DFT results

r2SCAN+rVV10+SOC gives a (101) slab of Sr8Ag (No. 139) (8.4 Å film) (remark: doubtful) an electronic DOS in a window of about ±0.2 eV centered on the Fermi energy of 1.133 states/eV per atom.